L12 Al3Sc, r2SCAN-relaxed structure | LAK | mean Fermi velocity: 9.73 ×10⁵ m/s
LaNiSn2 [Cmcm], r2SCAN-optimized geometry with lattice parameters a < c < b | HSE06 | mean Fermi velocity: 7.32 ×10⁵ m/s
KAu4In2 [I4/mcm], r2SCAN-relaxed structure | HSE06 | mean Fermi velocity: 10.9 ×10⁵ m/s
rock salt HgTe [Fm-3m], r2SCAN-relaxed structure | HSE06 (remark: without dispersion, so weakly bound layers or chains may lie too far apart; the lattice has imaginary phonons at 295 K in one or more functionals) | mean Fermi velocity: 9.45 ×10⁵ m/s
Hf2Pt3 [I4/mmm], r2SCAN-relaxed structure | PBEsol (remark: the lattice has imaginary phonons at 295 K in one or more functionals) | mean Fermi velocity: 6.10 ×10⁵ m/s
NiAs-type NbS [P63/mmc], r2SCAN structure | HSE06 (remark: the lattice has imaginary phonons at 295 K in one or more functionals) | mean Fermi velocity: 7.89 ×10⁵ m/s
SrHg2Sn2 [C2/m], r²SCAN geometry, b < c < a setting | HSE06 | mean Fermi velocity: 7.78 ×10⁵ m/s
cubic Laves phase Au2Pb, r2SCAN-relaxed structure | LAK | mean Fermi velocity: 6.41 ×10⁵ m/s
LuRuB2 [Pnma], r2SCAN-relaxed structure, b < a < c | r2SCAN | mean Fermi velocity: 2.01 ×10⁵ m/s
ScRuGe [P-62m], r2SCAN-relaxed structure | LAK | mean Fermi velocity: 4.77 ×10⁵ m/s
C15 HfW2, r2SCAN-relaxed structure | PBEsol | mean Fermi velocity: 6.56 ×10⁵ m/s
CaAu2Ge2 [I4/mmm], r2SCAN-relaxed structure | HSE06 | mean Fermi velocity: 11.1 ×10⁵ m/s
RbHg2 [Imma], r2SCAN-relaxed structure, a < b < c | LAK | mean Fermi velocity: 6.19 ×10⁵ m/s
Ca3TlN [Pm-3m], r2SCAN structure | PBEsol | mean Fermi velocity: 4.39 ×10⁵ m/s
TlSr2CaCu2O7 [P4/mmm], r2SCAN-relaxed structure | HSE06 | mean Fermi velocity: 6.54 ×10⁵ m/s
ScRu6P4 [P-6m2], r2SCAN-relaxed structure | LAK | mean Fermi velocity: 3.90 ×10⁵ m/s
Sc3P2 [Pnma], r2SCAN-relaxed structure, b < a < c | r2SCAN | mean Fermi velocity: 2.42 ×10⁵ m/s
D88 Ti5Si3, r2SCAN-relaxed structure | r2SCAN | mean Fermi velocity: 2.93 ×10⁵ m/s
Pd3Be [Cmcm], r2SCAN-optimized geometry with lattice parameters a < c < b | r²SCAN+SOC | mean Fermi velocity: 6.85 ×10⁵ m/s
LuPb3 [Pm-3m], r2SCAN-relaxed structure | LAK | mean Fermi velocity: 10.3 ×10⁵ m/s
Pd7Ga3 [C2/m], r²SCAN geometry, b < c < a setting | r2SCAN | mean Fermi velocity: 5.84 ×10⁵ m/s
CrB-type ScSi [Cmcm], r2SCAN structure, axes c < a < b | LAK | mean Fermi velocity: 5.17 ×10⁵ m/s
La6Ge3I5 [C2/m], r2SCAN structure, axes b < c < a | r2SCAN (remark: without dispersion, so weakly bound layers or chains may lie too far apart) | mean Fermi velocity: 4.31 ×10⁵ m/s
LaPd2Al3 [P6/mmm], r2SCAN-relaxed structure | HSE06 | mean Fermi velocity: 8.37 ×10⁵ m/s
BaZnPb [P6_3/mmc], r2SCAN-relaxed structure | r2SCAN | mean Fermi velocity: 4.49 ×10⁵ m/s
Ag3BO3 [R32], r2SCAN-relaxed structure | LAK (remark: its Fermi surface is small, so slight doping could change this greatly; the lattice has imaginary phonons at 295 K in one or more functionals) | mean Fermi velocity: 3.71 ×10⁵ m/s
LaPt [Cmcm], r2SCAN-optimized geometry with lattice parameters a < c < b | LAK | mean Fermi velocity: 6.37 ×10⁵ m/s
Lu5Au2Te2 [Cmce], r²SCAN geometry, b < c < a setting | LAK (remark: without dispersion, so weakly bound layers or chains may lie too far apart) | mean Fermi velocity: 1.95 ×10⁵ m/s
LuNi2 Laves phase [Fd-3m], r2SCAN-relaxed structure | PBEsol | mean Fermi velocity: 3.36 ×10⁵ m/s
LuPtGe [Pnma], r2SCAN-relaxed structure, b < a < c | r2SCAN | mean Fermi velocity: 6.43 ×10⁵ m/s
Ca2Pd2Ga [C2/c], r2SCAN structure, axes b < c < a | PBEsol | mean Fermi velocity: 5.34 ×10⁵ m/s
LiAu3Sn4 [P6_3mc], r2SCAN-relaxed structure | HSE06 | mean Fermi velocity: 9.59 ×10⁵ m/s